oxygen on a monolayer of Al on Mo on Al(111) | r²SCAN (VASP, free layers: 2, k points: 12, layers: 4) | adsorption energy of oxygen at a coverage of 1/4 ML: -4.31 eV | differential adsorption energy of oxygen on going from 1/4 to 1/2 monolayer: -4.62 eV | E_ads(O) from 1/2 to 1 ML: -5.41 eV
Cu Σ27(115) with O_i at site 2 and S_Cu at the loose GB site | r²SCAN (VASP, on a learned potential's structure, cutoff ev: 450, mesh ang: 32) | energy of segregation per defect: -0.37 eV
O/Pd/Pt/Pd(111) at +1% strain | the mean of r²SCAN and BEEF-vdW | adsorption energy of oxygen at a coverage of 1/4 ML: -1.38 eV | perpendicular O vibrational frequency at 1/4 ML: 453 cm-1 | layer inversion energy for the two outermost layers under adsorbed oxygen: 0.10 eV/atom
O/Rh(1 ML)/Pt(111) (300 L O₂ dosed at 600 K) | kinetic Monte Carlo on r²SCAN (VASP) | oxygen surface coverage: 0.69 ML